{"compound": "N dangling bond + H, backed by two Si, near the interface of Si3N4 on polar Al0.25Ga0.75N faces", "system": "4.6 Å inside the a-Si3N4 layer, measured from interface 2 with the N-face (000-1) of Al0.25Ga0.75N", "method": "DFT-r2SCAN", "remark": "one site in one model; shallow levels aren't counted; a lower structure may be missing", "equilibrium defect charge state across the full band gap of Al0.25Ga0.75N [e]": 0.00}